(0001)-oriented KSrSc6Au8Ge8 surface (No. 157) by DFT-r2SCAN → surface energy 0.5 J/m2
SrPbW2O8 (No. 82), F_O defect by the study of a defect in HSE06 (with r2SCAN+rVV10's lattice and size correction) → dopant donor level below the conduction-band bottom, by HSE06 1.42 eV, defect's acceptor level by HSE06, above the valence-band top 4.32 eV, defect's deepest level by HSE06, from the nearer band edge 1.42 eV
UZrC2 (No. 141) by DFT-r2SCAN → magnetic moment 0.0 μB/atom
Sr2Y2O5 (No. 63) by DFT-HSE06 → computed least direct gap 4.84 eV
Li4Ca2Si2S3 (No. 166), neutral Va_S defect by DFT-r2SCAN → change of the net moment by a vacancy 0.00 μB
Mg2Ru3Al2 (I4/mmm) by DFT-r2SCAN → density 6.43 g/cm³, energy above competing phases 88 meV/atom, cohesive energy 4.58 eV/atom, states at Fermi level 0.75 per eV per atom
magnesium selenite (No. 62) by DFT-HSE06 → computed least direct gap 5.93 eV
Fe3(BO3)2 (No. 58) by DFT-HSE06 → computed least direct gap 3.14 eV
ZnFe3N4 (No. 215) by DFT-r2SCAN → bulk modulus 164 GPa
(310)-oriented Ni9As8 surface (No. 225), spin polarization neglected by DFT-PBEsol → work function 4.7 eV
Lu6Hf3N10 (Cmc21) by DFT-r2SCAN → magnetic moment 0.0 μB/atom
Ba5Bi2S2 (No. 36) by r2SCAN+rVV10 → density 5.29 g/cm³, energy above competing phases 73 meV/atom, cohesive energy 4.16 eV/atom